DFT results

compound	space group	case	observed	functional	remark	electron affinity (EA) [eV]
TlCdCrCl6(11-20) surface	P312, #149	film thickness 9.7 Å	-	GGA-PBEsol	-	5.5
ordered Ga0.5Al0.5Sb(100) surface	Pmn21, #31	film thickness 17.3 Å	-	LAK	-	3.7
MgMnBi2S4Br2	C2/m	(100) surface, 12.5 Å film	-	r²SCAN+rVV10	not the ground state	3.9
ordered Cd0.5Zn0.5S(100) surface	Pmn21, #31	film thickness 7.9 Å	-	HSE	-	3.6
TiSnS4	P21/c	(001) surface, 6.1 Å film	-	GGA-PBEsol	doubtful: the cells may differ in a second way, such as a distortion that only some of them made, so their differences needn't come from the stated change	4.4
AuRhO2(10-10) surface	P63/mmc, #194	film thickness 8.0 Å	-	HSE	-	4.3
ZnSe	Pmmn	(010) surface, 12.3 Å film	ZnSe (F-43m): electron affinity 4.09 eV (300 K)	HSE	-	3.5
KLiZnTe2(100) surface	C2/m, #12	film thickness 12.0 Å	-	TASK	-	1.1